Computed values

| formula | symmetry | case | method | result |
|---|---|---|---|---|
| O9S2Zn3 | P21/m | interstitial Cu | r2SCAN with HSE06 band edges | unpaired electrons (charge +2) 1; unpaired electrons (charge +1) 0.00; unpaired electrons (charge -1) 0.00 |
| NNaO | P21/c | substitutional F on the O site, on the 4e position, fractional coordinates 0.03, 0.15, 0.86 | r2SCAN with HSE06 band edges | transition level above valence band (+1/0) 1.34 eV; transition level below conduction band (+1/0) 3.56 eV; transition level above valence band (0/-1) 2.50 eV; transition level below conduction band (0/-1) 2.39 eV |
| BiS2Tl | R-3m | antisite Bi on the Tl sublattice, growth conditions most conducive to defect formation | r2SCAN+rVV10 with HSE06 band edges | formation energy with Fermi level at valence band top (charge +2) -0.58 eV; formation energy with Fermi level at valence band top (charge +1) 0.25 eV; formation energy with Fermi level at valence band top (charge 0) 1.08 eV |
| HoAu4 | I4/m | (121) surface, ending in HoAu4 over HoAu4 | r2SCAN | tensile surface stress averaged over directions 2.6 N/m |